First-principles data

Calculations on an O vacancy with added 2 H near the interface of amorphous Al2O3 on β-Ga2O3(-201) (1.1 Å into the β-Ga2O3 from interface 1) with HISS (remark: one site in one model; a metastable level in HSE06; the passivant doesn't stay bonded at the defect; includes a wider rearrangement of the stack; the same calculation in HSE06 missed its lab check) yield an ε(+4/+3) above the β-Ga$_2$O$_3$ valence band maximum of 3.45 eV and an ε(+3/+2) above the β-Ga$_2$O$_3$ valence band maximum of 3.06 eV.